Calculated properties

Within HSE06, a vacancy of O in HfO2 [Pca21] (on the O site with 4 Hf neighbours at a mean 2.18 Å, net spin 1 μB at charge -1 and 0 μB at charge -2) (remark: such energies were too low in their lab check) is found to have a vertical photoionization energy (electron release from charge -2) of 1.35 eV and a vertical emission energy if radiative (hole capture at charge -2) of 4.73 eV.
Interstitial C in β-Ga2O3 [C2/m] (net spin 0 μB at charge +2 and 1 μB at charge +1) was studied in DD-r²SCAN (remark: one charge is never the lowest (negative U); such values missed their lab check), where its vertical photoionization energy (electron release from charge +1) equals 2.69 eV.
A Si–vacancy defect pair (Si_Ga–V_N) in wurtzite gallium nitride (spin-polarized, total moment 1 μB at charge state +1 and 0 μB at charge state 0) was studied in HSE06 (remark: the pair isn't bound at some charges; such energies were too low in their lab check), where its vertical photoionization energy (electron release from charge 0) equals 1.35 eV and its vertical emission energy if radiative (hole capture at charge 0) equals 1.86 eV.
An indium–oxygen divacancy (V_In–V_O) in IGZO (InGaZnO4) [P2/m, monoclinic] (In and O sites in an ordered cation arrangement, the In site with 6 O neighbours (mean distance 2.19 Å), the O site with 3 In + 1 Zn (mean distance 2.12 Å), net moment of 1 μB in charge state +2 and 2 μB in charge state +1, taking the metastable configuration of charge state +1) was studied in HISS (remark: one charge is never the lowest (negative U); such values missed their lab check), where its vertical photoionization energy (electron release from charge +1) equals 1.54 eV and its vertical emission energy if radiative (hole capture at charge +1) equals 2.50 eV.
Si on Zr's site in monoclinic ZrO2 [P21/c] (net spin 1 μB at charge +1 and 0 μB at charge 0, in a metastable form at charge +1) was studied in r²SCAN (remark: the host also self-traps holes; such energies were too low in their lab check), where its vertical photoionization energy (hole release from charge +1) equals 1.33 eV.
An As–H defect pair (As_Si–H_i) in α-quartz silica [P3_221, trigonal] (total spin moment of 1 μB in the -1 charge state and 0 μB in the -2 charge state, with a metastable structure in the -1 charge state) was studied in r²SCAN (remark: one charge is never the lowest (negative U); the pair isn't bound at some charges; such energies were too low in their lab check), where its vertical photoionization energy (electron release from charge -2) equals 2.92 eV and its vertical emission energy if radiative (hole capture at charge -2) equals 3.69 eV.
Within r²SCAN, a P dopant on an Al site (P_Al) in alpha-alumina (spin-polarized, total moment 0 μB at charge state +2 and 1 μB at charge state +1) (remark: one charge is never the lowest (negative U); such energies were too low in their lab check) is found to have a vertical photoionization energy (electron release from charge +1) of 5.55 eV and a vertical emission energy if radiative (hole capture at charge +1) of 1.60 eV.
Within r²SCAN, Cu on In's site in bixbyite In2O3 [Ia-3] (on the In site with 6 O neighbours at a mean 2.18 Å, net spin 2 μB at charge 0 and 1 μB at charge -1, in a metastable form at charge -1) (remark: one charge would lose its carrier to a band; such energies were too low in their lab check) is found to have a vertical photoionization energy (electron release from charge -1) of 0.79 eV.
A vanadium dopant on a Si site in beta-silicon nitride [P6_3/m, hexagonal] (spin-polarized, total moment 2 μB at charge state -1 and 3 μB at charge state -2) was studied in r²SCAN (remark: such energies were too low in their lab check), where its vertical photoionization energy (electron release from charge -2) equals 1.12 eV and its vertical emission energy if radiative (hole capture at charge -2) equals 3.86 eV.
Within HISS, a Ga dopant on a Hf site (Ga_Hf) in ordered Hf0.5Zr0.5O2 [Pc, monoclinic] (total spin moment of 2 μB in the +1 charge state and 1 μB in the 0 charge state, with a metastable structure in the 0 charge state) (remark: the same atoms are lower as another defect; the host also self-traps holes; such values missed their lab check) is found to have a vertical photoionization energy (hole release from charge +1) of 2.62 eV.
A Si dopant on an Al site (Si_Al) in wurtzite aluminum nitride (spin-polarized, total moment 1 μB at charge state 0 and 0 μB at charge state -1) was studied in HISS (remark: one charge is never the lowest (negative U); such values missed their lab check), where its vertical photoionization energy (electron release from charge -1) equals 2.73 eV and its vertical emission energy if radiative (hole capture at charge -1) equals 3.89 eV.
Within HSE06, a vacancy of C in 4H-SiC [P63mc] (on the quasi-cubic site of C, net spin 0 μB at charge 0 and 1 μB at charge -1) (remark: one charge is never the lowest (negative U); such energies were too low in their lab check) is found to have a vertical photoionization energy (electron release from charge -1) of 1.07 eV and a vertical emission energy if radiative (hole capture at charge -1) of 2.07 eV.